DFT results

| formula | symmetry | case | theory | remark | result |
|---|---|---|---|---|---|
| amorphous In-Ga-Zn oxide (In:Ga:Zn = 2:1:2) | - | O atom (bonded to 2 In and 1 Ga at 1.84 to 2.15 Å), defect-free, quenched sample 5 | LAK on r2SCAN geometries | such values missed their lab check; a learned potential made the glass | nuclear quadrupole coupling constant C_Q of ¹⁷O 5.65 MHz |
| one adsorbed iron atom at a step with a triangular microfacet (B type) on the (0001) surface of ruthenium | - | - | RPBE | the same calculation in r2SCAN+rVV10 missed its lab check on metal adatoms | E_ads(step foot) relative to the gas-phase atom (negative = exothermic) -4.165 eV |
| hydroxylated bixbyite Y2O3(111) bearing 3.1 bridging OH groups per nm² | - | reaction OH* + N2H4 → NHNH2* + H2O (surface group's replacement), 1.94 nm² cell | r2SCAN+rVV10 | - | position of the slab's highest filled level on the vacuum scale prior to the reaction step -5.14 eV; E_LUMO − E_vac of the slab before reaction -1.28 eV; slab HOMO energy vs. vacuum after reaction (any gas-phase product removed) -4.99 eV; energy of the slab's lowest unoccupied state relative to the vacuum level after reaction and removal of any gas-phase product -1.17 eV |
| amorphous In-Zn-O with In:Zn = 1:3 | - | Zn atom (bonded to 4 O at 1.95 to 2.04 Å), defect-free, quenched sample 7 | LAK on r2SCAN geometries | such values missed their lab check; a learned potential made the glass | electric quadrupole interaction constant C_Q(⁶⁷Zn) 18.1 MHz |
| amorphous In-Zn-O with In:Zn = 2:1 | - | O atom (bonded to 1 In and 3 Zn at 1.93 to 2.24 Å), defect-free, quenched sample 6 | LAK on r2SCAN geometries | such values missed their lab check; a learned potential made the glass | nuclear quadrupole coupling constant C_Q of ¹⁷O 1.17 MHz |
| the transition state of the gas-phase ligand exchange Ru(MeCp)2 + Al(CH3)3 → Ru(MeCp)(CH3) + Al(MeCp)(CH3)2 | - | singlet path, step 1 of 2 | ωB97X-D3(BJ) | - | d(Al–C) for the bond formed by the reaction 2.31 Å; Al–C Mayer BO (bond made in the reaction) 0.46 |
| hydroxylated bixbyite In2O3(111) surface with a bridging OH density of 3.4 nm⁻² | - | reaction O-H* + InMe2(dmp) → O-InMe(dmp)* + CH4 (first ligand exchange; dmp = 3-dimethylaminopropyl), 1.78 nm² cell | transition-state theory on rev-vdW-DF2//r2SCAN+rVV10 | r2SCAN+rVV10 missed its lab check on barriers; a higher saddle may lie on the way | lg(k/s⁻¹), adsorbed state → TS, at 100 °C 5.5; lg(k/s⁻¹), adsorbed state → TS, at 200 °C 7.0; lg(k/s⁻¹), adsorbed state → TS, at 300 °C 8.0; lg(k/s⁻¹), adsorbed state → TS, at 400 °C 8.7 |
| c-BN | - | (C_N–Si_B) defect complex, charge +1, spin 1/2, about C3v symmetry, nucleus: B with 3 N at 1.56 to 1.58 Å and 1 C at 1.57 Å, 1.57 Å from the atom with the most spin, mean of 3 alike | HSE | probably depends on the cell's size; in a test radical the isotropic part was over 25% off the all-electron value | ¹¹B Fermi contact term A_iso -12.5 MHz; dipolar hyperfine coupling T of ¹¹B (A∥ = a_iso + 2T) 2.07 MHz |
| cubic SrTiO3 | Pm-3m, #221 | Ag_Sr defect | DD-RSH-CAM | this charge state isn't settled | closest silver–oxygen distance, charge state +3 2.00 Å; Ag dopant offset from the lattice site at q = +3 0.67 Å; closest silver–oxygen distance, charge state -1 2.76 Å; Ag dopant offset from the lattice site at q = -1 0.01 Å |
| RuSi | Pm-3m, #221 | in shear on (123) along [11-1], other stresses relaxed | GGA-PBEsol | not checked against measurements; in r2SCAN an instability sets in before the peak | engineering shear strain γ at the ideal shear strength 24.5 % |
| aqueous equilibrium [Sc(H2O)7]³⁺ + C10H12N2O8⁴⁻ ⇌ [Sc(C10H12N2O8)(H2O)]⁻ + 6 H2O | - | ligand, in any protonation state: ethylenediaminetetraacetate | ωB97M-V/SMD//B3LYP-D4 with no outer waters | this method missed its lab check; the method's mean absolute error on like measurements is 9.3 log units | binding constant expressed as log10 K at 25 °C 62.6; ΔG°_rxn(25 °C) -357.5 kJ mol⁻¹ |
| an extra F atom in amorphous Ru70Ta30 | - | mean over cells, no tunneling | RPBE + harmonic transition-state theory on rescaled r2SCAN geometries and vibrations | not checked against measurements; the glass itself settled at a site, which makes this unsure; a most stable site has a host atom moved to another place, and a lower one may have been missed; an unconverged hop may be higher; for H in metallic glasses such barriers are mostly above the measured ones; a learned potential made the glass; may be off by several orders of magnitude | log10 diff. coeff. (m²/s) at 25 °C -38.1; log10 diff. coeff. (m²/s) at 100 °C -31.8; log10 diff. coeff. (m²/s) at 400 °C -20.6 |
| TS2 structure on the Ga–As cleavage pathway of Ga(OH)2(H2O)-AsH2 (a molecular model of GaAs) reacting with HF in water | - | 6 further explicit waters, etchant at 1 mol/L, a path on which the metal first binds the new group; at this point: 2 H transfers | ωB97M-V/SMD//B3LYP-D4 | - | Wiberg index of the scissile Ga–As bond to the leaving group 0.83; IAO atomic charge at the Ga centre 1.17 e; intrinsic atomic orbital (IAO) charge of the departing arsenic 0.17 e |
| amorphous In-Ga-Zn-O (In:Ga:Zn = 1:3:2) | - | O atom (bonded to 2 In and 1 Ga; 2.89 Å from the defect) at an O vacancy holding one H (charge +1; as H on metal; the missing O was bonded to 2 In, 1 Ga and 1 Zn; nearest metals In at 2.0 Å, Zn at 2.1 Å, In at 2.4 Å, Ga at 3.0 Å and Ga at 3.3 Å) | r²SCAN | such values missed their lab check; a learned potential made the glass | nuclear quadrupole coupling constant C_Q of ¹⁷O 3.84 MHz; asymmetry parameter η of the electric field gradient tensor 0.29 |
| gas-phase reaction Y(NMe2)3 → YH(NMe2)2 + MeN=CH2 | - | - | transition-state theory on ωB97M-V//PBE0-D3(BJ) | not checked against measurements; the saddle lies below the separated products | log10 k_uni (s⁻¹) in the high-pressure limit at 200 °C -1.0; log10 k_uni (s⁻¹) in the high-pressure limit at 300 °C 2.5 |
| antiparallel-stacked CaI2 bilayer in the AbC AcB configuration | - | sites lettered from the bottom, anions in capitals | rev-vdW-DF2 | not checked against measurements; sensitive to the choice of valence shells | interlayer separation measured between the facing planes of atoms 3.433 Å |